Q: What does r2SCAN give for Sn migration by the vacancy mechanism in 4H-SiC (P63mc) (path: the lowest for long-range travel within one plane, on Si's site, paired with a vacancy of Si, charge 0) (remark: a rival form or path lies close; the supercell may bias an open shell's anisotropy; not checked against measurements)?
A: The activation energy for migration under hydrostatic strain, volume change -1.5% is 5.943 eV, the activation energy for migration under hydrostatic strain, volume change +1.5% is 5.441 eV, the diffusion barrier at -2% equibiaxial strain in the (001) plane is 6.414 eV, the diffusion barrier at +2% equibiaxial strain in the (001) plane is 4.998 eV, the migration energy at -1% strain under uniaxial stress along [100], most favorable orientation is 5.846 eV and the migration energy at +1% strain under uniaxial stress along [100], most favorable orientation is 5.591 eV.

Q: What does r2SCAN give for interstitial Fe (Feᵢ) diffusion in alpha-quartz O₂Si (P3₂21) (path: the lowest for long-range travel along one line, charge +2) (remark: the supercell may bias an open shell's anisotropy; not checked against measurements)?
A: The activation energy for migration under hydrostatic strain, volume change -1.5% is 0.077 eV, the activation energy for migration under hydrostatic strain, volume change +1.5% is 0.073 eV, the diffusion barrier at -2% equibiaxial strain in the (001) plane is 0.066 eV, the diffusion barrier at +2% equibiaxial strain in the (001) plane is 0.083 eV, the migration energy at -1% strain under uniaxial stress along [100], most favorable orientation is 0.096 eV and the migration energy at +1% strain under uniaxial stress along [100], most favorable orientation is 0.074 eV.

Q: What does r2SCAN give for interstitial Cl (Clᵢ) diffusion in alpha-GaN (path: the lowest for long-range travel, charge +1) (remark: a rival form or path lies close; not checked against measurements)?
A: The activation energy for migration under hydrostatic strain, volume change -1.5% is 1.048 eV, the activation energy for migration under hydrostatic strain, volume change +1.5% is 1.005 eV, the diffusion barrier at -2% equibiaxial strain in the (001) plane is 1.546 eV and the migration energy at -1% strain under uniaxial stress along [100], most favorable orientation is 1.048 eV.

Task: estimate the r2SCAN result for Sn migration by the interstitial mechanism in hexagonal La2O3 (P-3m1) (path: the lowest for long-range travel within one plane, charge 0) (remark: not checked against measurements).
Answer: activation energy for migration under hydrostatic strain, volume change -1.5% 0.691 eV, activation energy for migration under hydrostatic strain, volume change +1.5% 0.644 eV, diffusion barrier at -2% equibiaxial strain in the (001) plane 0.500 eV, diffusion barrier at +2% equibiaxial strain in the (001) plane 0.821 eV, migration energy at -1% strain under uniaxial stress along [100], most favorable orientation 0.570 eV and migration energy at +1% strain under uniaxial stress along [100], most favorable orientation 0.649 eV

Q: What does r2SCAN give for interstitial Ag (Agᵢ) diffusion in β-Ga₂O₃ (path: the lowest for long-range travel along one line, charge +1) (remark: not checked against measurements)?
A: The activation energy for migration under hydrostatic strain, volume change -1.5% is 0.092 eV, the activation energy for migration under hydrostatic strain, volume change +1.5% is 0.102 eV, the diffusion barrier at -2% equibiaxial strain in the (001) plane is 0.128 eV, the diffusion barrier at +2% equibiaxial strain in the (001) plane is 0.072 eV, the activation energy for migration with uniaxial stress along [100] giving -1% strain is 0.105 eV and the activation energy for migration with uniaxial stress along [100] giving +1% strain is 0.092 eV.